Calculated properties

| Compound | Case | Method | Cell parameter a [Å] | Lattice constant c [Å] | Average nearest-neighbor distance at the 4-coordinate dopant site [Å] | Volume change per atom [%] |
|---|---|---|---|---|---|---|
| stannite-type Cu2HgSnSe4 | point defect Te_{Se}, sublattice concentration 1/16 | r²SCAN | 5.894 | 11.53 | 2.663 | 1.351 |